Computed values

DFT (r2SCAN) predicts that V_Ga close to the interface of Al2O3 on the Ga-terminated (001) face of GaAs (interface 1 (Al2O3 on the upper cation-terminated (001) face of GaAs), 0.1 Å into GaAs, bonded to 2 As + 3 O) (remark: one site in one model; a metastable level in HSE06; includes a wider rearrangement of the stack; not converged with the cell's size; the same calculation in HSE06 missed its lab check) has a -1/-2 trap level above the GaAs valence band edge of 0.58 eV and a -2/-3 trap level above the GaAs valence band edge of 0.38 eV.